Calculations on a (11-20) film of CsBiF6 (about 8 Å thick, with Br for the outermost F) with HSE06@PBE yield an electron affinity (EA) of 5.5 eV.

Calculations on cubic NiFe₃ (110) (space group Fm-3m, No. 225) (7.9 Å thick film) with SevenNet-l3i5 (machine-learned potential) yield a surface energy per unit area of 1.9 J/m².